First-principles data

r2SCAN+D3(BJ) gives trigonal ZnCd$_{3}$At$_{8}$ in P-3m1, #164 a volume of 38.0 Å³/atom. r2SCAN meta-GGA predicts that rhombohedral Al$_{3}$B$_{2}$As$_{5}$ in R3m, #160 (under biaxial strain of -1.2% in the (10-10) plane) has a lowest optical phonon at the zone centre (negative if imaginary) of 54.36 cm⁻¹. MACE-MPA-0 (machine-learned potential) gives trigonal GeAl$_{2}$ZrO$_{6}$ in P-3m1, #164 (remark: doubtful: it relaxed to a cell whose proportions differ from the given one's by over 8%) an elastic constant C44 of 90.93 GPa, a Poisson's ratio (Hill average) of 0.327, a longitudinal speed of sound in a polycrystal of 7.158 km/s, a transverse speed of sound in a polycrystal of 3.630 km/s and an elastic Debye temperature of 543.8 K. DFT (PBEsol) gives orthorhombic Ba$_{2}$CaS$_{3}$ in Immm, #71 (cell parameters taken from Ba$_{2}$SrS$_{3}$) a lowest optical phonon at the zone centre (negative if imaginary) of 39.93 cm⁻¹, a mean electronic relative permittivity of 4.998 and a long-wavelength refractive index (mean over directions) of 2.236. DFT (PBEsol) gives tetragonal MgPt$_{2}$Al in P4/mmm, #123 a bulk modulus of 174 GPa. HISS gives Au5Sn in R32 (-0.75% uniaxial strain along [0001]) a calculated band gap of 0.00 eV. In the lab, unstrained Au5Sn (R32) shows a band gap of 0 eV (a metal, no gap). r2SCAN meta-GGA gives B20 PtAl in P2$_{1}$3, #198 (ε_[111] = +1.2%, uniaxial) a lowest optical phonon at the zone centre (negative if imaginary) of 96.64 cm⁻¹. TASK predicts that monoclinic SrCuYSe$_{3}$ in P2$_{1}$/m, #11 has a calculated smallest direct gap of 1.401 eV. DFT-LDA predicts that orthorhombic SrLuAgSe$_{3}$ in Cmcm, #63 (remark: doubtful: it includes the strain energy of another functional's geometry) has a formation energy of -1.47 eV/atom. DFT (PBEsol) predicts that cubic WTa in Fd-3m, #227 has an electrons' mean free path at 300 K of 11.44 nm. HSE06+D3(BJ) predicts that monoclinic Mo$_{2}$S$_{2}$SeTe in Cm, #8 (under biaxial strain of +1% in the (100) plane) has a volume of 18.8 Å³/atom. r2SCAN meta-GGA gives TlAlPAs in Cc a calculated band gap of 0.81 eV.